Relaxed structures from a DFT study of an ordered monolayer of the amine C8H19N (R-NH2 → RNH2*, R = octyl) on bare Ag(111)

They can include metastable forms, forms that only their symmetry keeps from distorting, and reference structures, such as a clean host or a free molecule. Many lattices were held, and may come from another functional. Learned potentials proposed many of the starting structures, and made any amorphous part.

A slab (20 Ag, 16 C, 38 H and 2 N atoms), relaxed in rev-vdW-DF2 with the first 10 atoms held:
76
Lattice="-7.2064 2.4964 0 0 -4.9927 0 0 0 36" pbc="T T F"
Ag -2.882 -3.328 1
Ag 0 -3.328 1
Ag -4.324 -0.832 1
Ag -1.441 -0.832 1
Ag -5.765 1.664 1
Ag -1.441 -4.161 3.354
Ag -5.765 -1.664 3.354
Ag -2.883 -1.664 3.354
Ag 0 -1.664 3.354
Ag -4.324 0.832 3.354
Ag -4.334 -2.519 5.735
Ag -1.45 -2.529 5.689
Ag -5.76 -0.046 5.728
Ag -2.902 -0.046 5.728
Ag -0.012 -0.037 5.688
Ag -2.879 -3.375 8.055
Ag -0.039 -3.39 8.062
Ag -1.438 -0.887 8.089
Ag -5.8 1.617 8.059
Ag -4.347 -0.876 8.181
H -0.128 -2.421 10.507
N -4.216 -0.75 10.58
H -3.394 -0.155 10.733
H -3.177 -2.546 10.886
H -5.044 -0.24 10.93
H -4.939 -2.664 11.016
C -4.072 -2.033 11.291
N -7.16 0.141 11.523
H -0.517 -1.561 11.848
H -1.384 -3.94 11.881
H -6.875 -1.892 11.924
C -0.377 -3.588 12.205
C -3.982 -1.892 12.809
H -3.038 -1.372 13.074
H -4.797 -1.228 13.152
H -3.239 1.111 13.254
H -4.998 1.25 13.253
C -4.071 -3.22 13.559
C -0.369 -3.396 13.719
H -1.171 -2.688 14.002
H -6.625 -0.413 14.006
H -1.478 -0.199 14.22
H -6.928 2.095 14.224
C -0.53 -4.694 14.507
C -4.053 -3.035 15.076
H -3.119 -2.516 15.371
H -4.874 -2.355 15.371
H -3.353 -0.029 15.581
H -5.108 0.137 15.576
C -4.173 0.656 15.866
C -0.51 -4.479 16.022
H -1.324 -3.788 16.307
H -6.777 -1.468 16.301
H -1.575 -1.293 16.549
H -7.026 1.025 16.536
C -0.633 -0.78 16.826
C -4.16 0.869 17.379
H -3.229 -3.597 17.667
H -4.987 1.548 17.663
H -3.45 -1.105 17.897
H -5.205 -0.949 17.9
C -4.272 -0.425 18.183
C -0.605 -0.566 18.341
H -6.862 -2.569 18.628
H -1.406 0.141 18.628
H -7.166 -0.068 18.841
H -1.709 -2.351 18.856
C -0.758 -1.861 19.138
C -4.252 -0.193 19.693
H -3.325 0.32 20.002
H -5.097 0.441 20.007
H -4.315 -1.139 20.254
C -0.725 -1.648 20.651
H -1.561 -1.011 20.982
H -6.997 1.344 20.963
H -0.795 -2.602 21.197

A slab (20 Ag, 16 C, 38 H and 2 N atoms), relaxed in rev-vdW-DF2 with the first 10 atoms held:
76
Lattice="-7.2064 2.4964 0 0 -4.9927 0 0 0 36" pbc="T T F"
Ag -2.882 -3.328 1
Ag 0 -3.328 1
Ag -4.324 -0.832 1
Ag -1.441 -0.832 1
Ag -5.765 1.664 1
Ag -1.441 -4.161 3.354
Ag -5.765 -1.664 3.354
Ag -2.883 -1.664 3.354
Ag 0 -1.664 3.354
Ag -4.324 0.832 3.354
Ag -4.334 -2.529 5.688
Ag -1.449 -2.519 5.729
Ag -5.771 -0.035 5.689
Ag -2.879 -0.048 5.727
Ag -0.02 -0.046 5.722
Ag -2.911 -3.375 8.051
Ag -7.196 -0.882 8.057
Ag -4.352 -0.889 8.08
Ag -5.753 1.606 8.063
Ag -1.449 -0.876 8.171
H -5.465 -2.501 10.566
N -1.413 -0.964 10.568
H -2.072 -1.711 10.813
H -0.465 -1.271 10.826
H -2.683 0.668 10.946
H -0.944 -3.985 11.018
C -1.714 0.271 11.31
N -5.584 -2.576 11.589
H -4.845 -3.212 11.908
H -4.492 -0.727 11.87
H -6.256 -0.611 11.878
C -5.416 -1.25 12.209
C -1.719 0.087 12.824
H -2.542 -0.595 13.111
H -0.777 -0.419 13.107
H -2.773 -3.071 13.292
H -1.015 -2.917 13.292
C -1.841 -3.592 13.59
C -5.412 -1.349 13.731
H -6.286 -1.942 14.054
H -4.523 -1.927 14.053
H -6.303 0.584 14.121
H -4.54 0.598 14.121
C -5.417 0.004 14.441
C -1.824 -3.776 15.108
H -0.912 -4.334 15.394
H -2.671 0.575 15.415
H -2.777 -1.893 15.58
H -1.016 -1.827 15.571
C -1.872 -2.458 15.877
C -5.412 -0.13 15.966
H -6.265 -0.759 16.281
H -4.506 -0.685 16.277
H -4.614 -3.157 16.405
H -6.375 1.753 16.421
C -5.463 1.199 16.717
C -1.857 -2.628 17.396
H -2.718 -3.249 17.709
H -0.956 -3.196 17.696
H -2.793 -0.736 17.847
H -1.034 -0.678 17.823
C -1.889 -1.298 18.148
C -5.443 1.032 18.239
H -6.276 0.374 18.549
H -4.518 0.499 18.537
H -6.461 -2.122 18.749
H -4.709 -1.976 18.664
C -5.52 -2.643 19.006
C -1.866 -1.459 19.667
H -2.746 -2.016 20.022
H -0.972 -2.017 19.99
H -1.856 -0.484 20.18
C -5.436 -2.827 20.522
H -4.509 -3.354 20.805
H -6.281 1.568 20.898
H -5.447 -1.861 21.05

A slab (20 Ag, 16 C, 38 H and 2 N atoms), relaxed in rev-vdW-DF2 with the first 10 atoms held:
76
Lattice="-7.2064 2.4964 0 0 -4.9927 0 0 0 36" pbc="T T F"
Ag -2.882 -3.328 1
Ag 0 -3.328 1
Ag -4.324 -0.832 1
Ag -1.441 -0.832 1
Ag -5.765 1.664 1
Ag -1.441 -4.161 3.354
Ag -5.765 -1.664 3.354
Ag -2.883 -1.664 3.354
Ag 0 -1.664 3.354
Ag -4.324 0.832 3.354
Ag -4.34 -2.529 5.683
Ag -1.433 -2.544 5.719
Ag -5.791 -0.042 5.736
Ag -2.898 -0.037 5.687
Ag -0.009 -0.018 5.735
Ag -2.913 -3.368 8.028
Ag -1.471 -0.884 8.041
Ag -4.333 -0.892 8.078
Ag -5.763 1.614 8.075
Ag -0.017 -3.37 8.212
N -0.151 -3.642 10.618
H -3.713 1.213 10.588
H -3.189 -0.329 10.667
H -1.098 -4.044 10.765
H -6.652 -1.866 10.808
N -3.089 0.59 11.12
H -6.254 0.545 11.207
H -0.808 -1.778 11.265
C -7.186 0.02 11.495
C -3.46 0.545 12.537
H -4.446 -2.53 12.747
H -4.411 0.007 12.726
H -2.682 -2.456 12.824
C -7.175 -0.296 12.996
C -3.554 -3.053 13.146
H -2.677 -0.024 13.072
H -0.84 -3.425 13.242
H -6.283 -0.906 13.24
H -0.874 -0.922 13.568
H -6.322 1.6 13.601
C -7.197 0.97 13.852
C -3.611 -3.13 14.671
H -2.711 -3.67 15.026
H -4.468 1.233 14.977
H -4.606 -1.249 15.079
H -2.844 -1.15 15.096
C -3.693 -1.791 15.395
C -0.021 -1.768 15.362
H -0.881 -2.415 15.618
H -6.327 0.161 15.668
H -6.462 -2.31 15.877
H -1.014 0.086 15.858
C -0.103 -0.467 16.161
C -3.692 -1.965 16.913
H -4.531 -2.623 17.207
H -2.774 -2.509 17.209
H -4.702 -0.121 17.416
H -2.944 0.007 17.409
C -3.777 -0.66 17.699
C -0.11 -0.648 17.68
H -0.954 -1.299 17.974
H -6.401 1.31 17.992
H -1.118 -3.784 18.122
H -6.569 -1.168 18.119
C -0.199 -4.314 18.434
C -3.759 -0.88 19.212
H -4.555 -1.596 19.482
H -2.809 -1.371 19.494
H -3.16 -3.848 19.767
H -4.915 0.869 19.793
C -0.189 -4.466 19.955
C -3.939 0.406 20.013
H -6.468 -2.453 20.303
H -1.032 -0.092 20.302
H -0.261 -3.488 20.458
H -3.897 0.221 21.098

A slab (12 Ag, 8 C, 19 H and 1 N atoms), relaxed in rev-vdW-DF2 with the first 6 atoms held:
40
Lattice="-4.3238 2.4964 0 0 -4.9927 0 0 0 36" pbc="T T F"
Ag 0 -3.328 1
Ag -1.441 -0.832 1
Ag -2.882 1.664 1
Ag -2.883 -1.664 3.354
Ag 0 -1.664 3.354
Ag -1.441 0.832 3.354
Ag -1.446 -2.478 5.729
Ag -2.868 -0.007 5.728
Ag -0.017 -0.007 5.732
Ag -0.006 -3.321 8.046
Ag -2.889 -3.323 8.062
Ag -1.432 -0.841 8.167
H -2.741 -0.185 10.556
H -0.756 -3.79 10.736
N -1.803 -0.588 10.661
H -1.896 -1.503 11.111
C -0.903 0.313 11.383
H -4.236 2.318 11.442
H -2.365 1.23 12.683
H -0.236 -2.396 12.78
C -1.369 0.752 12.773
C -0.394 -3.272 13.441
H -1.516 -0.136 13.418
H -3.726 -1.261 13.532
H -1.839 -2.298 14.727
C -0.851 -2.79 14.819
H -4.023 1.537 14.816
H -1.012 -3.665 15.478
C -4.188 0.666 15.48
H -3.202 0.168 15.57
H -3.46 -2.018 16.842
H -1.286 -0.83 16.775
C -0.305 -1.338 16.859
C -3.622 -2.886 17.508
H -0.471 -2.206 17.526
H -2.643 -3.396 17.578
H -0.688 -4.367 18.85
C -4.047 -2.403 18.892
H -3.304 -1.715 19.328
H -4.168 1.744 19.588

A slab (12 Ag, 8 C, 19 H and 1 N atoms), relaxed in rev-vdW-DF2 with the first 6 atoms held:
40
Lattice="-4.3238 2.4964 0 0 -4.9927 0 0 0 36" pbc="T T F"
Ag 0 -3.328 1
Ag -1.441 -0.832 1
Ag -2.882 1.664 1
Ag -2.883 -1.664 3.354
Ag 0 -1.664 3.354
Ag -1.441 0.832 3.354
Ag 0 -4.972 5.728
Ag -1.426 -2.502 5.732
Ag -2.895 -0.008 5.729
Ag -2.883 -3.325 8.046
Ag -1.438 -0.827 8.062
Ag -4.316 -0.807 8.165
H -4.217 -2.224 10.573
H -2.09 -3.677 10.721
N -0.015 -3.705 10.656
H -3.5 -0.822 11.099
C -1.246 -3.363 11.37
H -1.308 -2.258 11.424
H -1.329 -0.088 12.677
C -1.404 -3.978 12.761
H -3.567 1.091 12.754
H -0.563 -3.665 13.409
C -2.731 1.386 13.421
H -2.8 -2.504 13.512
H -2.868 -0.354 14.701
H -0.767 -1.66 14.792
C -2.93 0.748 14.796
H -2.092 1.038 15.459
C -4.254 1.127 15.456
H -4.313 2.23 15.545
H -0.079 -3.101 16.752
C -0.135 -1.997 16.835
H -2.293 -1.902 16.814
C -1.463 -1.605 17.482
H -3.627 0.793 17.503
H -1.515 -0.503 17.554
H -1.634 -3.321 18.821
C -1.668 -2.218 18.866
H -2.639 -1.93 19.298
H -0.879 -1.893 19.564

A slab (12 Ag, 8 C, 19 H and 1 N atoms), relaxed in rev-vdW-DF2 with the first 6 atoms held:
40
Lattice="-4.3238 2.4964 0 0 -4.9927 0 0 0 36" pbc="T T F"
Ag 0 -3.328 1
Ag -1.441 -0.832 1
Ag -2.882 1.664 1
Ag -2.883 -1.664 3.354
Ag 0 -1.664 3.354
Ag -1.441 0.832 3.354
Ag -4.308 -2.498 5.728
Ag -1.455 -2.502 5.728
Ag -2.882 0.024 5.731
Ag -1.43 -0.829 8.045
Ag -4.322 -0.819 8.057
Ag -2.891 -3.286 8.175
H -1.966 0.374 10.37
N -2.624 1.121 10.627
H -3.506 0.67 10.893
H -1.288 -2.407 11.271
H -3.533 -1.433 11.517
C -2.097 -3.03 11.703
C -3.167 -2.125 12.297
H -1.647 -3.63 12.519
H -4.038 2.252 12.597
H -1.756 -0.769 13.217
C -2.634 -1.373 13.517
H -3.988 0.32 13.518
H -2.254 -2.11 14.25
C -3.646 -0.468 14.214
H -0.224 -3.555 14.469
H -2.17 0.734 15.243
H -0.035 -0.574 15.524
C -3.09 0.168 15.487
H -2.773 -0.632 16.183
C -4.074 1.094 16.2
H -0.687 -1.956 16.407
H -2.59 -2.779 17.3
C -3.526 1.663 17.509
H -0.477 -4.057 17.585
C -0.188 0.087 18.225
H -3.243 0.829 18.176
H -1.111 -0.454 18.492
H -4.084 -2.001 19.154

A slab (28 Ag, 16 C, 38 H and 2 N atoms), relaxed in rev-vdW-DF2 with the first 14 atoms held:
84
Lattice="-10.089 -2.4964 0 0 -4.9927 0 0 0 36" pbc="T T F"
Ag -7.206 -5.825 1
Ag -4.324 -5.825 1
Ag -8.648 -3.328 1
Ag -5.765 -3.328 1
Ag -2.882 -3.328 1
Ag 0 -3.328 1
Ag -1.441 -0.832 1
Ag -8.648 -6.657 3.354
Ag -7.206 -4.161 3.354
Ag -4.324 -4.161 3.354
Ag -1.441 -4.161 3.354
Ag -5.765 -1.664 3.354
Ag -2.883 -1.664 3.354
Ag 0 -1.664 3.354
Ag -8.656 -4.984 5.728
Ag -5.774 -5 5.683
Ag -2.888 -4.981 5.728
Ag -10.083 -2.513 5.722
Ag -7.231 -2.505 5.714
Ag -4.316 -2.508 5.714
Ag -1.467 -2.509 5.723
Ag -4.362 -5.829 8.044
Ag -5.784 -3.344 8.036
Ag -7.197 -5.838 8.068
Ag -0.019 -3.334 8.054
Ag -1.458 -0.848 8.072
Ag -8.644 -3.358 8.159
Ag -2.881 -3.355 8.181
H -9.335 -7.08 10.447
H -4.002 -2.198 10.416
N -3.506 -3.083 10.577
N -8.852 -2.983 10.587
H -4.219 -3.797 10.767
H -9.555 -3.656 10.911
H -6.946 -2.263 11.046
H -6.766 -4.726 11.084
H -1.595 -4.87 11.219
H -1.677 -2.372 11.28
C -7.742 -2.853 11.541
C -2.523 -2.978 11.66
C -7.198 -4.211 11.964
C -2.021 -4.347 12.097
H -8.04 -4.844 12.314
H -2.882 -4.956 12.435
H -8.047 -2.291 12.448
H -2.93 -2.445 12.545
H -5.325 -3.451 12.746
H -5.132 -5.962 12.812
H -0.11 -3.678 12.858
H -0.085 -1.198 13.043
C -6.172 -4.076 13.09
C -0.997 -4.231 13.227
C -5.638 -5.403 13.626
C -0.546 -0.569 13.827
H -6.489 -6.038 13.94
H -6.63 -3.516 13.928
H -1.422 -3.604 14.035
H -1.431 -1.131 14.181
H -3.818 -4.606 14.491
H -8.791 -2.276 14.637
H -3.661 -2.128 14.627
H -8.658 -4.799 14.744
C -4.683 -5.22 14.806
C -9.647 -2.889 14.981
C -4.181 -1.538 15.408
H -5.193 -4.634 15.594
C -9.122 -4.204 15.554
H -5.045 -2.156 15.721
H -0.038 -4.799 15.788
H -9.971 -4.809 15.925
H -7.258 -3.409 16.304
H -2.397 -0.699 16.292
H -2.172 -3.227 16.409
H -7.12 -5.942 16.468
C -3.245 -1.338 16.6
C -8.107 -4.01 16.681
C -2.718 -2.65 17.174
C -7.591 -5.328 17.253
H -3.777 -5.767 17.387
H -8.567 -3.409 17.487
H -3.544 -3.285 17.534
H -8.414 -5.92 17.684
H -6.844 -5.166 18.046
H -2.032 -2.479 18.019

A slab (28 Ag, 16 C, 38 H and 2 N atoms), relaxed in rev-vdW-DF2 with the first 14 atoms held:
84
Lattice="-10.089 -2.4964 0 0 -4.9927 0 0 0 36" pbc="T T F"
Ag -7.206 -5.825 1
Ag -4.324 -5.825 1
Ag -8.648 -3.328 1
Ag -5.765 -3.328 1
Ag -2.882 -3.328 1
Ag 0 -3.328 1
Ag -1.441 -0.832 1
Ag -8.648 -6.657 3.354
Ag -7.206 -4.161 3.354
Ag -4.324 -4.161 3.354
Ag -1.441 -4.161 3.354
Ag -5.765 -1.664 3.354
Ag -2.883 -1.664 3.354
Ag 0 -1.664 3.354
Ag -8.658 -4.99 5.716
Ag -5.786 -4.999 5.695
Ag -2.889 -4.985 5.733
Ag -7.224 -2.495 5.708
Ag -4.318 -2.518 5.719
Ag -1.464 -2.517 5.738
Ag -0.002 -0.005 5.709
Ag -4.372 -5.831 8.026
Ag -10.078 -5.838 8.088
Ag -7.224 -5.837 8.116
Ag -8.664 -3.34 8.127
Ag -5.811 -3.335 8.051
Ag -1.431 -0.845 8.056
Ag -2.897 -3.37 8.178
H -3.47 -1.99 10.388
N -3.125 -2.951 10.502
H -5.826 -4.921 10.587
H -1.123 -2.411 10.836
H -1.121 -4.881 10.852
H -3.911 -3.48 10.924
H -6.663 -3.662 11.186
N -5.895 -4.307 11.411
C -1.933 -2.942 11.371
C -1.471 -4.34 11.754
H -2.333 -4.908 12.153
H -2.137 -2.37 12.296
H -4.589 -1.482 12.264
H -9.554 -6.305 12.385
H -7.03 -5.841 12.431
C -6.212 -5.108 12.608
H -9.634 -3.789 12.696
C -0.371 -4.276 12.818
C -4.965 -5.84 13.089
H -4.18 -5.088 13.294
H -6.567 -4.422 13.396
C -0.008 -0.626 13.45
H -0.705 -3.596 13.625
H -0.938 -1.133 13.776
H -3.48 -3.002 13.932
H -5.937 -2.486 14.117
H -8.221 -2.507 14.343
C -5.17 -1.718 14.326
H -8.407 -5.001 14.706
C -9.175 -2.972 14.66
C -3.876 -2.398 14.772
H -3.11 -1.623 14.976
H -5.569 -6.095 15.156
H -9.632 -7.249 15.37
C -8.886 -4.28 15.394
H -2.288 -4.521 15.582
H -9.845 -4.75 15.692
H -4.762 -4.091 15.788
C -4.022 -3.295 15.999
H -7.049 -3.636 16.331
C -2.7 -3.933 16.427
C -8.01 -4.093 16.634
H -1.959 -3.137 16.631
H -7.254 -6.138 16.741
H -4.438 -2.709 16.842
H -1.051 -1.04 17.247
H -8.49 -3.364 17.311
H -3.559 -5.632 17.448
C -7.746 -5.395 17.388
H -8.69 -5.843 17.741
C -2.824 -4.832 17.656
C -1.49 -0.458 18.074
H -7.102 -5.233 18.267
H -0.762 -4.669 18.349
H -3.242 -4.244 18.495
H -1.602 -1.131 18.938

A slab (28 Ag, 16 C, 38 H and 2 N atoms), relaxed in rev-vdW-DF2 with the first 14 atoms held:
84
Lattice="-5.7651 -4.9927 0 1.4413 -7.4891 0 0 0 36" pbc="T T F"
Ag -4.324 -10.818 1
Ag -2.882 -8.321 1
Ag 0 -8.321 1
Ag -4.324 -5.825 1
Ag -1.441 -5.825 1
Ag -2.882 -3.328 1
Ag 0 -3.328 1
Ag -4.324 -9.153 3.354
Ag -1.441 -9.153 3.354
Ag -2.883 -6.657 3.354
Ag 0 -6.657 3.354
Ag -4.324 -4.161 3.354
Ag -1.441 -4.161 3.354
Ag 0 -1.664 3.354
Ag -2.913 -9.976 5.683
Ag -4.346 -7.482 5.697
Ag -1.468 -7.466 5.738
Ag 1.418 -7.472 5.695
Ag -2.893 -4.996 5.73
Ag -0.037 -4.992 5.739
Ag -1.464 -2.488 5.695
Ag -2.934 -3.306 8.025
Ag -4.346 -10.814 8.09
Ag -2.935 -8.329 8.071
Ag -0.034 -8.314 8.061
Ag -4.389 -5.814 8.057
Ag -0.023 -3.306 8.061
Ag -1.479 -5.812 8.181
H -2.233 -2.258 10.336
N -1.508 -5.709 10.567
H -3.579 -5.741 10.732
H -2.823 -7.33 10.82
H -1.45 -4.694 10.786
H -0.657 -6.176 10.899
N -1.728 -2.693 11.122
H -0.773 -2.32 11.068
C -2.718 -6.285 11.168
H -2.97 -9.533 11.741
H -3.986 -3.734 12.015
C -2.408 -10.204 12.42
C -2.365 -2.358 12.4
H -0.808 -8.776 12.675
C -2.804 -6.226 12.694
H -4.944 -5.955 12.698
H -4.437 -7.643 12.839
H -2.562 -5.203 13.036
H -2.04 -6.891 13.142
C -4.199 -6.617 13.185
H -1.852 -2.934 13.191
H 0.695 -4.817 13.465
H 1.164 -6.517 13.616
C -2.95 -10.12 13.846
C -4.419 -10.501 14.036
H -2.791 -9.097 14.238
H -3.776 -3.289 14.491
H -0.74 -1.193 14.638
C -4.379 -6.538 14.702
H -0.293 -2.896 14.754
H -4.118 -5.52 15.05
C -0.037 -1.889 15.136
H -3.661 -7.219 15.196
H -1.162 -5.116 15.33
H -0.736 -6.829 15.419
C 0.968 -5.488 15.518
C -0.486 -5.833 15.837
H -4.567 -9.48 15.933
H -4.135 -11.185 16.06
H -0.969 -8.94 16.48
H -2.009 -3.166 16.545
C -0.294 -1.856 16.641
C -1.751 -2.183 16.983
H -0.034 -0.859 17.046
H 0.376 -2.573 17.153
C -0.759 -5.824 17.343
H -2.901 -5.405 17.272
H -2.504 -7.136 17.356
C -2.206 -6.137 17.717
H -0.479 -4.835 17.749
H -0.084 -6.55 17.832
C -2.043 -2.197 18.482
H -1.657 -9.924 18.685
H -2.354 -6.119 18.808
H -0.385 -8.707 18.939
H -1.424 -2.949 18.999
